Simulation summary

| formula | case | functional | remark | result |
|---|---|---|---|---|
| Cu₂O(111) (clean surface) | Zn atom (in C2H5Zn; bonded to C, and to 2 O and Cu of the surface) of reacted ZnEt2 (split into C2H5Zn (on Cu and O) and C2H5O (with O from the slab, with no bond to the surface)), coverage = 0.81/nm2 | HSE06 ΔSCF on r²SCAN+rVV10 geometries | not checked against measurements; another termination may be more stable; the surface is metastable, as it has a lower form; includes a rearrangement of the slab; other products may be lower | Zn 2p3/2 BE shift referenced to Zn bonded to 2 C in the free diethylzinc molecule -1.27 eV |
| bare wurtzite ZnO(10-10) | surface Zn atom (bonded to 3 O, and to O of the adsorbate; level with the adsorbate-free surface's top heavy atom) beside intact adsorbed MoO2Cl2, coverage 0.75 per nm² | PBEsol ΔSCF on r²SCAN+rVV10 geometries | its lab check passed, but had no case like this; partly dissociated, with a bond stretched by over 18%; at best metastable, as a reacted form is lower | zinc 2p3/2 core-electron binding energy shift (ΔCEBE) from the same level in the substrate 0.22 eV |
| amorphous InGaZnO₄ with 6.9 OH groups/nm² | Zn atom (bonded to 3 O of the surface) of the adsorbed product of the step O-H* + O-ZnEt* → (O)2Zn* + C2H6 (earlier: ZnEt2 binds at O-H and loses Et as C2H6), coverage = 0.86/nm2 | PBEsol ΔSCF on r²SCAN+rVV10 geometries | its lab check passed, but had no case like this; one small patch, and a learned potential made the glass; the surface is metastable, as it has a lower form; the product may have lower forms | zinc 2p3/2 core-electron binding energy shift (ΔCEBE) from the same level in the substrate 1.35 eV |
| (101) surface of α-cristobalite SiO₂ with a single-silanol density of 4.9 nm⁻² | Zn atom (in CH3O3Zn; bonded to 2 O, and to 2 O of the surface) of the adsorbed product of the step O-ZnMe* + O3 → O-Zn(OOOMe)* (earlier: ZnMe2 binds at O-H and loses Me as CH4), coverage = 0.61/nm2 | PBEsol ΔSCF on r²SCAN+rVV10 geometries | not checked against measurements; the product may have lower forms | core-level Zn 2p3/2 binding-energy shift (relative to Zn bonded to 2 C in gaseous ZnMe2) -0.56 eV |